DFT results

MACE-MPA-0 (machine-learned potential) predicts that Cu$_4$In$_3$Sn (Pmm2) has a shear modulus (Hill average) of 17.72 GPa, a Young's modulus (Hill average) of 48.77 GPa, a Poisson's ratio (Hill average) of 0.376, a longitudinal speed of sound in a polycrystal of 3.316 km/s, a transverse speed of sound in a polycrystal of 1.477 km/s and an elastic Debye temperature of 188.2 K.
r²SCAN gives rock-salt TaC (Fm-3m) (at 3 GPa) a calculated band gap of 0.00 eV.